First-principles data

Crystal & Space group & System & Method & Result \\
\hline
HfZr3O8 & Pmm2 & Nb substituting for Zr (site 2 of 2), 1 in 12 & RPBE & total magnetic moment per cell 1 μ_B; largest local spin magnetic moment μ$_{spin}$ 0.742 μ_B \\
rhombohedral Al$_{2}$InO$_{6}$Sc & R3, No. 146 & - & SevenNet-l3i5 (machine-learned potential) & Debye temperature (elastic) 654.1 K \\
marcasite-type FeP2 & Pnnm & - & DFT-PBE & cell volume per atom 13 Å^3/atom \\
norsethite BaC$_{2}$MgO$_{6}$ & R-3m, No. 166 & (11-20) surface, 10.1 Å thin film & HSE06@PBE & calculated minimum vertical band gap 5.987 eV \\
rhombohedral ordered Hf$_{1.5}$Ti$_{1.5}$N$_{2}$ & R32, No. 155 & neutral interstitial N, calculated in a cell of 40 atoms & DFT-PBEsol & density of electronic states g(E) within roughly 0.4 eV on either side of the Fermi level 0.406 states/eV per atom \\
monoclinic CSi$_{4}$ & C2/m, No. 12 & neutral missing Si atom (site 2 of 4), calculated in a cell of 30 atoms & DFT-PBEsol & density of electronic states g(E) within roughly 0.4 eV on either side of the Fermi level 0.159 states/eV per atom \\
orthorhombic ruthenium disulfide & Pnnm, No. 58 & (0 0 1) surface, 19.8 Å thin film & PET-OMAD-S (machine-learned potential) & surface energy per unit area 1.6 J/m2 \\
NaLuO2 & I41/amd & - & DFT-PBE & Hill shear modulus 70.88 GPa; Young's modulus (Voigt–Reuss–Hill average) 174.6 GPa; c$_{11}$ 241.6 GPa; c$_{12}$ 81.24 GPa; c$_{13}$ 63.42 GPa; c$_{33}$ 128.0 GPa \\